First-principles data

Task: estimate the HSE06 result for Cs3 F9 Na1 Zn2 in P-3m1.
Answer: calculated band gap 0.00 eV

Q: What does r2SCAN give for Ca2 Cu4 Si3 Zn1 in P-4m2?
A: The interband imaginary permittivity ε″ at 0.5 eV is 74, the interband imaginary permittivity ε″ at 0.75 eV is 35, the interband imaginary permittivity ε″ at 1 eV is 24, the interband imaginary permittivity ε″ at 1.25 eV is 18, the interband imaginary permittivity ε″ at 1.5 eV is 16 and the interband imaginary permittivity ε″ at 2 eV is 10.